{"compound": "amorphous SiO2 with 4.1 OH per nm²", "system": "surface O atom (bonded to Si, and to Si of the adsorbate; 0.4 Å below the adsorbate-free surface's top heavy atom) beside the adsorbed product of the step O-SiH(NMe2)2* → O-SiH2(NMe2)* + MeN=CH2 (earlier: SiH(NMe2)3 binds at O-H and loses NMe2 as HNMe2), coverage 0.69 per nm²", "method": "r2SCAN on r2SCAN+rVV10 geometries", "remark": "one small patch, and a learned potential made the glass; the surface is metastable, as it has a lower form; the product may have lower forms", "Bader effective charge of oxygen in the ground state [e]": -1.62, "Q_Bader of O (final state, incl. core-hole charge) [e]": -0.90}